DFT results

crystal & case & theory & remark & ΔE$_{ads}$ of the co-adsorbed reactant pair (negative if favorable) [eV] & reaction energy from separated reactants to separated products [eV] & E(separated products) − E(separated reactants) at the best site found [eV] & E(adsorbed products) − E(separated reactants) [eV] & desorption energy E$_{des}$ of both gas-phase products [eV] \\
\hline
single-silanol-terminated (101) surface of α-cristobalite SiO$_2$ with a hydroxyl density of 4.9 nm⁻² & etch step (*O)TiF3 + HF(g) + H2O(g) → *OH + H2O(g) + TiF4(g) (HF breaking the last Ti-O back bond, with H2O as the proton's relay; once the site has reacted with 2 HF; Ti in place of the reacting Si atom; the site also has a dative bond to *OH), simulation box with 1.63 nm² in-plane area & rev-vdW-DF2//r²SCAN+rVV10 & not checked against measurements & -1.13 & 0.16 & 0.08 & -1.44 & 1.60 \\